Simulation summary

Li3Ba2F7 [P-421m] by r2SCAN, for one domain at 0 K -> magnitude of the longitudinal piezoelectric coefficient d33 along c 0.0 pC/N
hexagonal BDy3O9W [No. 173] by r2SCAN, for one domain at 0 K -> magnitude of the longitudinal piezoelectric coefficient d33 along c 1.2 pC/N
SrZnF4 [Cmc21] by r2SCAN, for one domain at 0 K -> magnitude of the longitudinal piezoelectric coefficient d33 along c 8.3 pC/N
rhombohedral Li5Nb5O24W3 [No. 146] by r2SCAN, for one domain at 0 K -> magnitude of the longitudinal piezoelectric coefficient d33 along c 9.4 pC/N